At the rev-vdW-DF2 level, the surface reaction W(CH₃)₃_ads → W(CH₃)₂_ads + CH₃_ads on tetragonal WSi₂(112), Si termination (remark: the saddle has no imaginary mode on a rigid slab; further bonds break past the saddle) shows a W-C bond length in the transition state (breaking bond) of 2.39 Å, a net Bader charge of the adsorbate at the transition state of -0.18 e and a ΔE_ZPE‡ for the forward reaction of 0.01 eV. According to r²SCAN + T-matrix and Boltzmann transport, a fluorine dopant on a nitrogen site (F_N) in cubic boron nitride (BTE-RTA at 300 K, neutral defect density of 1e20 cm^-3) (remark: this method missed its lab check; rough, as a distortion around the defect is nearly unstable) has a cut-off frequency below which phonon modes account for 50% of the lattice heat conduction of 10 THz and a Λ_ph at 50% cumulative κ_ph of 120 nm. According to r2SCAN meta-GGA, interstitial Re in diamond cubic Si in Fd-3m (in its lowest form at each charge) has a diagonal component of the isotropic elastic dipole tensor, P_11 = P_22 = P_33 (charge state +1, E_F at VBM, positive for lattice expansion) of 1.1 eV. According to r²SCAN ΔSCF, an O atom (of a hydroxyl; neighbours In at 2.18 Å (which has 5 O), In at 2.26 Å (4 O); H at 0.975 Å; 0.98 Å from the defect) at interstitial H (charge -1; as a hydroxyl; nearest metals Ga at 2.4 Å, In at 2.5 Å, Zn at 2.6 Å, In at 2.6 Å and Ga at 3.5 Å) in amorphous InGaZnO4 (cooled at 3 K/ps) (remark: a learned potential made the glass; metals trap two of the electrons, and in HSE06 such forms are almost never as stable as charge +1; includes a lasting rearrangement of the glass; without the cell's charged background, about 0.2 eV higher per unit of positive charge) has an O 1s core-level shift (CLS) from the mean O binding energy in the pristine film of 0.40 eV.